Simulation summary

Task: estimate the r2SCAN+rVV10 result for tetragonal (P42/nmc) HfO₂:Ca with Ca at a cation-site fraction of 3.12% and compensating V_O at an O-site fraction of 1.56% (coherent with the (001) plane of the polar phase at -1% biaxial strain, in its own most stable orientation, one SQS supercell (Hf₃₁CaO₆₃)).
Answer: volume per cation site 32.72 Å³ and mean in-plane stress (positive if tensile) -3.8 GPa

Q: What does r2SCAN+rVV10 give for Ge-doped polar orthorhombic (Pca2_1) ZrO₂ with Ge on 3.12% of the cation sites and uncompensated vacancies on 1.56% of the O sites (zero external stress, one special quasi-random Zr₃₁GeO₆₃ cell, domain-wall-free switching with interchange of the spacer and polar layers) (remark: the band's highest image may be no saddle)?
A: The volume per cation site (at the transition state) is 34.08 Å³ and the theoretical band gap (at the transition state) is 2.91 eV.

Task: estimate the r2SCAN+rVV10 result for Sc-doped antipolar orthorhombic Pbca Hf₀.₅Zr₀.₅O₂ with 6.25% Sc on the cation sites and 1.56% charge-compensating O vacancies on the O sites (coherent with the (001) plane of the polar phase at +1% biaxial strain, in its own most stable orientation, one SQS supercell (Hf₁₅Zr₁₅Sc₂O₆₃)).
Answer: volume per cation site 33.55 Å³ and mean in-plane stress (positive if tensile) 3.0 GPa

Q: What does r2SCAN+rVV10 give for polar orthorhombic (Pca21) Hf0.5Zr0.5O2 with Fe on 6.25% of the cation sites and compensating vacancies on 1.56% of the O sites (stress-free, one quasi-random Hf15Zr15Fe2O63 cell)?
A: The volume per cation site is 33.40 Å³, the mean polar displacement of the anions from their fluorite sites is 0.263 Å and the net spin moment of the cell (from a start with parallel spins) is 10 μB.

Q: What does r2SCAN+rVV10 give for zinc-substituted bulk Al₀.₆₇Sc₀.₃₃N in the graphite-like hexagonal phase (sheets held planar, 12.5% of cations substituted, compensated by removing 4.17% of the nitrogen) (fully relaxed Al₂₆Sc₁₆Zn₆N₄₆ supercell, one special quasi-random structure)?
A: The volume per cation site is 22.31 Å³ and the c/a ratio is 1.239.

Task: estimate the r2SCAN+rVV10 result for zinc blende Al0.67Sc0.33N with Mg on 8.33% of the cation sites and Ti on 8.33% of the cation sites (stress-free, one quasi-random Al24Sc16Ti4Mg4N48 cell).
Answer: volume per cation site 23.97 Å³

Task: estimate the r2SCAN+rVV10 result for wurtzite-type ZnO containing Y at 8.33% of cation sites and charge-balancing cation vacancies at 4.17% of cation sites (fully relaxed Zn₄₂Y₄O₄₈ supercell, one special quasi-random structure).
Answer: volume per cation site 23.67 Å³, c/a ratio 1.619 and mean internal parameter u 0.3765

Q: What does r2SCAN+rVV10 give for yttrium-doped Hf₀.₅Zr₀.₅O₂ in the polar Pca2_1 phase, Y on 6.25% of cation sites with compensating V_O on 1.56% of O sites ((111) film, biaxial strain ε = -2%, one quasi-random cation arrangement in a Hf₁₅Zr₁₅Y₂O₆₃ cell)?
A: The volume per cation site is 33.14 Å³, the mean polar displacement of the anions from their fluorite sites is 0.279 Å and the mean in-plane stress (positive if tensile) is -7.9 GPa.

Q: What does r2SCAN+rVV10 give for AlN (wurtzite), Zn content 8.33% and Ti content 8.33% of cation sites ((0001) film, biaxial strain ε = +1%, one quasi-random cation arrangement in an Al₄₀Zn₄Ti₄N₄₈ cell)?
A: The volume per cation site is 21.53 Å³, the c/a ratio is 1.563, the mean internal parameter u is 0.3869 and the mean in-plane stress (positive if tensile) is 4.2 GPa.

Q: What does r2SCAN+rVV10 give for iron-doped ZrO₂ in the polar Pca2_1 phase, Fe on 6.25% of cation sites with compensating V_O on 1.56% of O sites (zero stress, one Zr₃₀Fe₂O₆₃ SQS supercell, coherent switching path through the t-phase)?
A: The volume per cation site (at the transition state) is 33.86 Å³ and the theoretical band gap (at the transition state) is 2.17 eV.

Q: What does r2SCAN+rVV10 give for tetragonal (P42/nmc) ZrO₂:Ca with Ca at a cation-site fraction of 3.12% and compensating V_O at an O-site fraction of 1.56% (coherent with the (111) plane of the polar phase at -3% biaxial strain, in its own most stable orientation, one SQS supercell (Zr₃₁CaO₆₃)) (remark: the tetragonal cell is distorted, and is tetragonal only on average)?
A: The volume per cation site is 34.29 Å³ and the mean in-plane stress (positive if tensile) is -0.6 GPa.

Task: estimate the r2SCAN+rVV10 result for polar orthorhombic (Pca21) ZrO2 with Ti on 6.25% of the cation sites ((001) film at -1% biaxial strain, one quasi-random Zr30Ti2O64 cell, uniform polarization reversal with the polar and spacer layers swapping roles).
Answer: volume per cation site (at the transition state) 33.22 Å³ and theoretical band gap (at the transition state) 3.55 eV

Task: estimate the r2SCAN+rVV10 result for polar orthorhombic Hf₀.₅Zr₀.₅O₂ (space group 29) with a cation-site Ti fraction of 12.5% (zero external stress, one special quasi-random Hf₁₄Zr₁₄Ti₄O₆₄ cell, domain-wall-free switching with interchange of the spacer and polar layers) (remark: another path to the same state is lower).
Answer: volume per cation site (at the transition state) 34.90 Å³ and theoretical band gap (at the transition state) 3.75 eV

Q: What does r2SCAN+rVV10 give for polar orthorhombic (Pca21) Hf0.5Zr0.5O2 with La on 3.12% of the cation sites, Y on 3.12% of the cation sites and compensating vacancies on 1.56% of the O sites (stress-free, one quasi-random Hf15Zr15LaYO63 cell)?
A: The volume per cation site is 33.94 Å³ and the mean polar displacement of the anions from their fluorite sites is 0.279 Å.

Q: What does r2SCAN+rVV10 give for yttrium-doped ZrO₂ in the polar Pca2_1 phase, Y on 6.25% of cation sites with compensating V_O on 1.56% of O sites ((001) film with εxx = εyy = -1% in the film plane, one Zr₃₀Y₂O₆₃ SQS supercell, all polar units switched together via the tetragonal phase)?
A: The volume per cation site (at the transition state) is 33.79 Å³ and the theoretical band gap (at the transition state) is 4.08 eV.

Task: estimate the r2SCAN+rVV10 result for polar orthorhombic (Pca21) Hf0.5Zr0.5O2 with Gd on 6.25% of the cation sites and compensating vacancies on 1.56% of the O sites (clamped to the polar phase's (001) plane at +1% biaxial strain, in its own lowest orientation, one quasi-random Hf15Zr15Gd2O63 cell).
Answer: volume per cation site 34.21 Å³ and mean in-plane stress (positive if tensile) 2.3 GPa